Computed values

Q: What does GGA-PBEsol give for C2Mo4PSi (P-6m2, No. 187)?
A: The electronic density of states near the Fermi level (within about 0.2 eV) is 0.615 states/eV per atom.

Task: estimate the revTPSS result for Mn3Fe2Pd (P3m1) (remark: not the ground state).
Answer: electronic density of states near the Fermi level (within about 0.2 eV) 1.018 states/eV per atom, spin polarization P close to the Fermi level -60.23 % and maximum atom-resolved spin moment 3.522 μ_B

Task: estimate the WC result for rock-salt TaC (Fm-3m) (-0.8% biaxial strain in the (001) plane).
Answer: electronic density of states near the Fermi level (within about 0.2 eV) 0.308 states/eV per atom and mean magnitude of the group velocity on the Fermi surface 9.709 10⁵ m/s

Task: estimate the r2SCAN meta-GGA result for Sr5CaHg4 (P4/mmm).
Answer: electronic density of states near the Fermi level (within about 0.2 eV) 0.724 states/eV per atom